Calculated properties

PBEsol+DMFT predicts that K2AuMnBr6 (potassium gold manganese bromide) (space group P-1, no. 2) has a largest lasting moment of a d shell in the paramagnet of 4.263 μB and a largest instantaneous moment of a d shell of 4.347 μB.
PBEsol+DMFT gives an O3-LiMoO2(10-10) slab (4.0 Å film) a largest lasting moment of a d shell in the paramagnet of 0.263 μB, a largest instantaneous moment of a d shell of 1.782 μB and a mass enhancement of the quasiparticles of 1.177.
PBEsol+DMFT predicts that Fe3Co2Si3 (iron cobalt silicide) (space group Cmmm, no. 65) has a largest lasting moment of a d shell in the paramagnet of 2.337 μB and a largest instantaneous moment of a d shell of 2.586 μB.
PBEsol+DMFT gives Zn at the Fe position in fct iron platinum (25% Zn) a largest lasting moment of a d shell in the paramagnet of 2.721 μB and a largest instantaneous moment of a d shell of 2.903 μB.
PBEsol+DMFT gives intermetallic TaNb2WCo8 (space group P3m1, no. 156) a largest lasting moment of a d shell in the paramagnet of 0.310 μB and a largest instantaneous moment of a d shell of 1.750 μB.
PBEsol+DMFT gives intermetallic FeRhCo2 (space group I-4m2, no. 119) a largest lasting moment of a d shell in the paramagnet of 2.149 μB and a largest instantaneous moment of a d shell of 2.578 μB.
PBEsol+DMFT gives an intermetallic Nb2Co3Zn2(0001) slab (space group R-3m, no. 166) (12.6 Å film) a largest lasting moment of a d shell in the paramagnet of 0.533 μB, a largest instantaneous moment of a d shell of 1.761 μB and a mass enhancement of the quasiparticles of 1.614.
PBEsol+DMFT predicts that Cr3PdN (chromium palladium nitride) (space group Pm-3m, no. 221) (remark: not the ground state) has a largest lasting moment of a d shell in the paramagnet of 1.052 μB and a largest instantaneous moment of a d shell of 2.319 μB.
PBEsol+DMFT predicts that intermetallic FeIr4Al3 (space group P4/mmm, no. 123) has a largest lasting moment of a d shell in the paramagnet of 2.924 μB and a largest instantaneous moment of a d shell of 3.055 μB.
PBEsol+DMFT predicts that Pt at the Ni position (next to 12 Ni) in intermetallic CoNi7 (space group Fm-3m, no. 225) (1 in 28) has a largest lasting moment of a d shell in the paramagnet of 1.504 μB and a largest instantaneous moment of a d shell of 1.831 μB.
PBEsol+DMFT predicts that BaCaCoNaN (space group Imma) has a largest lasting moment of a d shell in the paramagnet of 0.427 μB, a largest instantaneous moment of a d shell of 1.527 μB and a mass enhancement of the quasiparticles of 1.432.
PBEsol+DMFT gives a neutral vacant Fe site (next to 8 Co) in intermetallic Fe5Co4Ni (space group P4/m, no. 83) (30-atom cell) a largest lasting moment of a d shell in the paramagnet of 2.343 μB and a largest instantaneous moment of a d shell of 2.631 μB.